Bi2Mn2Ba (I4/mmm) by r2SCAN+rVV10 (remark: may be too low, without LO-TO splitting) => frequency of the highest phonon mode 190 cm⁻¹